DFT results

crystal, case, functional, remark, result
an extra Hf atom in amorphous Ta50N32O18, "relaxed from the largest voids, mean over sites", r2SCAN, a learned potential made the glass, "net Bader charge on Hf in the relaxed resting position 2.08 e; Bader volume of Hf at its equilibrium site 12.2 Å3; Hf magmom, relaxed site 0 μ_B; nearest-neighbor distance of Hf in the relaxed structure 2.06 Å"
"fluorinated β-Ga2O3(010), with 2.9 terminal F and 8.7 bridging F per nm²", "etch step *GaF2 + *O + HF(g) + H2O(g) → *GaF2-F + *O-H + H2O(g) (HF splitting its H-F bond over GaF2 and O, with H2O as the proton's relay), at a site with one Ga that starts bonded to F at 1.75, F at 1.99, O at 1.87, O at 1.87 and O at 2.05 Å, 1.37 nm² cell", r2SCAN+rVV10, "not checked against measurements; the surface is metastable, as it has a lower form", E(slab with both reactants co-adsorbed) − E(slab) − ΣE(isolated molecules) -2.82 eV; energy of the separated products relative to the separated reactants -0.60 eV